Q: What does r²SCAN give for NbCoRh (space group Ima2)?
A: The quadrupole coupling size (Co) is 21.2 MHz, the highest NQR line (Co) is 4.52 MHz, the field gradient Vzz (Rh) is 8.20 ×10²¹ V/m² and the field gradient's asymmetry (Rh) is 0.14.

Task: estimate the r2SCAN+rVV10 result for CsCuPaS4 (space group P21/m).
Answer: permittivity at 633 nm (ε1) 8.4 and permittivity at 633 nm (ε2) 8.5